Calculated properties

r²SCAN on r²SCAN+rVV10 geometries predicts that a Cl atom (in Cl2MoO2; bonded to Mo; one of 2 alike) of reacted MoO2Cl2 (turned into BrCl2MoO2 (with Br from the slab, on Si)) on Si(100)-(2×1), with one Br on each dimer atom (coverage 0.85 per nm²) (remark: other products may be lower) has a Cl Bader charge (ground state) of -0.47 e and a difference between the highest and lowest initial-state Cl 2p3/2 shifts of like atoms of 0.12 eV.
r²SCAN on r²SCAN+rVV10 geometries gives a Cl atom (bonded to 4 Ta of the surface) of reacted MoCl5 (split into Mo (on Ta) and 5 × Cl (on Ta)) on adsorbate-free Ta(110) (θ = 0.81 nm⁻²) (remark: other products may be lower) a Cl Bader charge (ground state) of -0.72 e, a q_Bader(Cl) with the core hole (hole charge included) of -0.17 e and a change in adsorbate Bader electron population from the ground state to the core-hole state (overestimates electron transfer) of 0.55.
r²SCAN on r²SCAN+rVV10 geometries gives a Cl atom (bonded to Ta; Cl-Ta 2.32 Å) of intact adsorbed TaCl5 on pristine monoclinic HfO₂(1̄11) (θ = 0.76 nm⁻²) a Cl Bader charge (ground state) of -0.53 e, a q_Bader(Cl) with the core hole (hole charge included) of 0.10 e and a change in adsorbate Bader electron population from the ground state to the core-hole state (overestimates electron transfer) of 0.25.
r²SCAN on r²SCAN+rVV10 geometries gives a Cl atom (bonded to Si, and to Rh of the surface; one of 2 alike) of intact adsorbed SiMe2Cl2 on adsorbate-free Rh(111) (θ = 1.01 nm⁻²) (remark: at best metastable, as a reacted form is lower) a Cl Bader charge (ground state) of -0.73 e, a q_Bader(Cl) with the core hole (hole charge included) of -0.11 e and a change in adsorbate Bader electron population from the ground state to the core-hole state (overestimates electron transfer) of 0.40.
r²SCAN on r²SCAN+rVV10 geometries predicts that a Cl atom (bonded to W; Cl-W 2.27 Å; one of 2 alike) of intact adsorbed WCl5 on Mo(110), with half a layer of O in threefold hollows (2×1) (coverage 0.89 per nm²) (remark: partly dissociated, with a bond stretched by over 18%; at best metastable, as a reacted form is lower) has a Cl Bader charge (ground state) of -0.47 e and a difference between the highest and lowest initial-state Cl 2p3/2 shifts of like atoms of 0.24 eV.
r²SCAN on r²SCAN+rVV10 geometries gives a Cl atom (bonded to Ti, and to Ta of the surface; one of 4 alike) of intact adsorbed TiCl4 on adsorbate-free cubic-phase TaN(100) with structural distortion (θ = 0.65 nm⁻²) (remark: the thin slab distorts; the surface is metastable, as it has a lower form) a Cl Bader charge (ground state) of -0.68 e, a q_Bader(Cl) with the core hole (hole charge included) of -0.04 e, a change in adsorbate Bader electron population from the ground state to the core-hole state (overestimates electron transfer) of 0.56 and a difference between the highest and lowest initial-state Cl 2p3/2 shifts of like atoms of 0.23 eV.
r²SCAN on r²SCAN+rVV10 geometries predicts that a Cl atom (bonded to Mo) of intact adsorbed MoOCl4 on adsorbate-free Co(0001) (θ = 1.19 nm⁻²) (remark: at best metastable, as a reacted form is lower) has a Cl Bader charge (ground state) of -0.51 e.
r²SCAN on r²SCAN+rVV10 geometries gives a Cl atom (bonded to Cl, and to Al of the surface) of intact adsorbed Cl2 on F-terminated amorphous Al₂O₃ (7.2 F nm⁻²) (θ = 0.90 nm⁻²) (remark: one small patch, and a learned potential made the glass; the surface is metastable, as it has a lower form; less sure, as electrons probably drifted into a level that the hole pulls down) a q_Bader(Cl) with the core hole (hole charge included) of 0.35 e and a change in adsorbate Bader electron population from the ground state to the core-hole state (overestimates electron transfer) of 0.32.
r²SCAN predicts that the Clᵢ defect in RhSi [No. 62] (lowest-energy site, Cl kicks out Si and occupies its site, Cl coordinated by 4 Rh and 3 Si, host Si displaced off-lattice) has a partial charge on chlorine from Bader analysis of -0.62 e and a Cl Bader volume of 14.7 Å3.
r²SCAN on r²SCAN+rVV10 geometries gives a Cl atom (in BCl2; bonded to B, and to Ga of the surface) of reacted BCl3 (split into BCl2 (on Ga and O) and Cl (on Ga)) on bare (010)-oriented β-Ga₂O₃ surface (θ = 0.73 nm⁻²) (remark: the surface is metastable, as it has a lower form; other products may be lower) a Cl Bader charge (ground state) of -0.62 e, a q_Bader(Cl) with the core hole (hole charge included) of 0.06 e and a change in adsorbate Bader electron population from the ground state to the core-hole state (overestimates electron transfer) of 0.26.
r²SCAN on r²SCAN+rVV10 geometries gives a Cl atom (bonded to Cl) of intact adsorbed Cl2 on clean (101̄0) surface of AlN (θ = 1.08 nm⁻²) (remark: at best metastable, as a reacted form is lower) a Cl Bader charge (ground state) of -0.28 e, a q_Bader(Cl) with the core hole (hole charge included) of 0.19 e and a change in adsorbate Bader electron population from the ground state to the core-hole state (overestimates electron transfer) of 0.52.
r²SCAN predicts that one Cl atom captured by the Nb monovacancy in B₂Nb [No. 191] (Cl coordinated by 10 B and 2 Nb) (remark: the real crystal is probably full of vacancies, unlike this ideal one) has a partial charge on chlorine from Bader analysis of -0.55 e and a Cl Bader volume of 13.4 Å3.